Computed values

rutile germanium oxide [P42/mnm], K_i by DD-RSH-CAM → K–O nearest-neighbour bond length for charge +1 2.15 Å
Zn2SnO4 (zinc orthostannate) [P4122], K_Sn by DD-RSH-CAM (remark: this charge state isn't settled) → K–O nearest-neighbour bond length for charge +3 2.41 Å, K displacement from the ideal lattice site, charge state +3 2.03 Å, K–O nearest-neighbour bond length for charge +2 2.47 Å, K displacement from the ideal lattice site, charge state +2 1.81 Å, K–O nearest-neighbour bond length for charge +1 2.43 Å, K displacement from the ideal lattice site, charge state +1 1.66 Å